Calculated properties

GW (G₀W₀@LDA) gives AuSrO₂ [C2/m] a calculated Eg^dir of 3.258 eV. AM05 predicts that Al₅Mn₃ [Cmmm] (remark: doubtful: it includes the strain energy of another functional's geometry) has a formation energy of -0.2 eV/atom. rVV10 gives C₁₄H₁₈Ag₂Cl₄N₂ [C2/m] (+3% biaxial strain in the (001) plane, other dimensions held) a strain energy of 1.895 meV atom⁻¹ and an average in-plane normal stress (+ tensile, − compressive) of 0.800 GPa. DD-PBE0 gives Ag2B2S3Se [P1] (P1 order with 42% unlike pairs) a calculated band gap Eg of 2.6 eV. PBE+U predicts that NiCo₅O₈ [R3m] has a magnetic moment per atom of 0.1 μB per atom. PBEsol predicts that Ga₂Nb₄GeC [P3̄m1] has a density of states N(E) averaged over approximately EF ± 0.2 eV of 0.523 states/eV per atom. r2SCAN predicts that CoNi3Ge2 [P4mm] (+1.6% biaxial strain in the (001) plane) has a strain component in the direction normal to (001) of -1.456 %. HSEsol gives Al₈PtCuGd₂Ge₄ [C2/m] a magnetic moment per atom of 0.9 μB per atom. r2SCAN gives high cristobalite (SiO₂) (+4.5% uniaxial strain along [111], other dimensions held) a strain energy of 27.31 meV atom⁻¹ and a uniaxial tensile stress (negative in compression) of 11.62 GPa. MACE-MPA-0 (machine-learned potential) predicts that CuCs₂Te₂ [C2/m] has a formation energy of -0.6 eV/atom. PBEsol predicts that Cd₆Mg₂Sr [Immm] has a formation energy of -0.1 eV/atom. TASK gives Ba3As2O8 [R-3m] (on the lattice of Ba3Nb2O8) an average electron effective mass of 0.51 m_0. HSE06+D3 gives CS₂ [Pbcn] a mass density of 1.390 g/cm³, a mean distance to the closest neighbouring atom of 1.542 Å, a lattice constant a of 6.092 Å, a lattice parameter b of 8.017 Å, a lattice constant c of 7.450 Å and a mean first-shell distance at the S site of 1.542 Å. Measurements on CS2 (phase not stated) find a density of 1.5539 g/cm³ (157.5 K). OFR2 gives zinc-blende Si₀.₅Ge₀.₅ a calculated band gap Eg of 0.7 eV. When Si0.5Ge0.5 (alloy, amorphous) is measured, the optical gap is 1.45 eV (film, hydrogenated a-Si,Ge:H, about 50 at.% Ge, glow discharge, Tauc plot). HSE06 predicts that ScZn₂LiO₄ [Ama2] has a mean atomic volume of 12 Å³ per atom. r2SCAN0 predicts that SiGeC2 [P3m1] has a calculated band gap Eg of 3.6 eV.